Computed values

Task: estimate the rev-vdW-DF2 result for Ga8Te5Se3 (#6) (ordered, space group Pm, 47% unlike pairs).
Answer: energy per atom referenced to the Pm-ordered phase with 36% unlike pairs -5.216 meV per atom